Computed values

crystal  space group  system  method  remark  result
conversion of surface-bound HCHO to surface-bound HCO and one H adatom on Mo(110) with acac preadsorbed at an areal density of 2.3 nm⁻²  -  1.75 nm² cell, acac: acetylacetonate  harmonic transition-state theory on optB88-vdW//rev-vdW-DF2  the same calculation in rev-vdW-DF2 missed its lab check on clean surfaces' barriers; the layer has a lower arrangement that the search missed; any barrier to entering the layer is left out  log10 of the reactive uptake coefficient at 300 °C, excluding site blocking by the layer 0.0
wurtzite ZnO with 25% Ca on the cation sublattice  -  (0001) film, ε_xx = ε_yy = +3%, single SQS cell (Zn36Ca12O48)  r²SCAN+rVV10  -  effective CN of Zn 4.0; mean interatomic distance from Zn to its bonded neighbors 1.998 Å; effective CN of Ca 4.4; mean interatomic distance from Ca to its bonded neighbors 2.257 Å; effective CN of O 3.8; mean interatomic distance from O to its bonded neighbors 2.035 Å
gaseous NI2  -  name: nitrogen diiodide  binary-encounter-Bethe (BEB) theory on Hartree-Fock orbitals with an ωB97M-V threshold  not checked against measurements; its ionization threshold is unsure  total electron ionization cross section at 10 eV 0.108 Å²; total electron ionization cross section at 12 eV 1.23 Å²; total electron ionization cross section at 15 eV 3.22 Å²
wurtzite AlN  P63mc  W on Al's site, charge +2, spin 1/2, about Cs symmetry  r²SCAN on HSE06 geometries  -  total aluminum spin population 0.09 electrons; total nitrogen spin population 0.22 electrons; total tungsten spin population 0.69 electrons
a-GaZnO (Ga:Zn = 2:1)  -  Ga atom (neighbours O at 1.86, 1.88 and 1.94 Å; H at 1.56 Å; nearest metal Ga at 3.13 Å; 1.56 Å from the defect) at an O vacancy holding one H (charge -1; as H on metal; the missing O was bonded to 3 Ga; nearest metals Ga at 1.5 Å, Ga at 1.7 Å, Ga at 2.1 Å, Zn at 3.6 Å and Ga at 3.6 Å)  LAK on r²SCAN geometries  such values missed their lab check; a learned potential made the glass; metals trap two of the electrons  quadrupole interaction constant C_Q of the ⁷¹Ga nucleus 29.2 MHz; EFG asymmetry parameter η 0.87
clean β-Si3N4(0001) slab  -  F atom (bonded to Si of the surface; one of 2 alike) of reacted F2 (split into 2 × F (on Si)), θ = 0.67 nm⁻²  PBEsol ΔSCF on r²SCAN+rVV10 geometries  its lab check passed, but had no case like this; the surface is metastable, as it has a lower form; other products may be lower  F 1s core ionization energy (relative to the vacuum level of the surface with no adsorbate, calibrated using one experimental peak) 690.94 eV
Pb_1 on clean TaC(100)  -  -  r²SCAN+rVV10  -  d_min(adatom–C) at the lowest-energy adsorption site 2.32 Å; vertical distance above the outermost atom of the clean surface, at the minimum-energy site 2.22 Å; q_Bader at the most stable adsorption site 0.02 e; abs(m_s) of the adatom from Hirshfeld partitioning, lowest-energy adsorption site 0.00 μB
interstitial hydrogen in amorphous indium gallium zinc oxide (In:Ga:Zn = 3:1:1)  -  model 7 (168 atoms/cell), Fermi level at E_C, reservoir ½H2  DFT-r2SCAN  a learned potential made the glass; the activation energy is too high, to judge by measurements  sum of the lowest formation energy and the long-range migration barrier, charge +1 -0.39 eV
SiHCl2 surface species on the mixed Co–Si termination of CoSi(100) with cyclopentadienyl (Cp) preadsorbed at an areal density of 1.9 nm⁻²  -  slab cell with a surface area of 1.56 nm²  rev-vdW-DF2  this method missed its lab check on clean surfaces  ΔE_f (vs. HCl(g), SiH4(g), H2(g)) -3.21 eV
α-cristobalite SiO2(101) with 4.9 single Si-OH groups per nm²  -  reaction O-Mn(EtCp)* + H2O + H2O → O-Mn(OH)* + EtCpH + H2O (co-reactant's ligand exchange; following O-H* + Mn(EtCp)2 → O-Mn(EtCp)* + EtCpH; the grafted Mn is bonded to one O and one OH of the surface), in-plane supercell area 1.63 nm²  r²SCAN+rVV10  this method missed its lab check on barriers  forward reaction barrier from the adsorbed state 1.02 eV; E_TS − E(separated reactants) -0.77 eV; energy barrier of the reverse surface reaction, from adsorbed products 0.90 eV; overall activation energy, largest rise from any state to a later one, with desorption included 2.01 eV
monoclinic ZrO2  -  Ca–Cl complex (Ca_Zr–Cl_O), charge 0, spin 1/2, on the O site with 3 Zr at a mean 2.09 Å, about C1 symmetry, nucleus: Zr with 6 O at 2.06 to 2.19 Å and 1 Cl at 2.48 Å, 4.42 Å from the atom with the most spin  PBEsol on HSE06 geometries  this charge is never the stable one; the isotropic part lacks core polarization  b(⁹¹Zr) (axial hf coupling, A∥ = a + 2b) -1.01 MHz
bare NiSi (010) substrate (Pnma axes, b < a, c)  -  I atom (bonded to 2 Ni of the surface) of reacted TiI4 (split into I2Ti (on Ni and Si), I (on Si) and I (on Ni)), θ = 0.89 nm⁻²  RPBE ΔSCF on r²SCAN+rVV10 geometries  its lab check passed, but had no case like this; the thin slab distorts; the surface is metastable, as it has a lower form; other products may be lower  BE(I 3d5/2) relative to the Fermi edge with single-line experimental calibration 619.00 eV